First-principles data

At the hybrid DFT (HSE06) level, scheelite-type YAsO₄ shows a calculated band gap of 6.10 eV.